Computed values

When single Sr atom on freestanding monolayer 1H-MoTe2 with a V_Mo defect is calculated with RPBE on r²SCAN+rVV10 geometries (remark: not checked against measurements; leaving the opening costs more), the barrier to cross the sheet from its most stable binding site is 2.16 eV. When one Nb atom on free-standing monolayer h-BN with a 21.8° tilt boundary of pentagons and heptagons, with N-N bonds is calculated with RPBE on r²SCAN+rVV10 geometries (remark: not checked against measurements; the highest hop lies on one face, not in the crossing), the barrier to cross the sheet from its most stable binding site is 4.02 eV.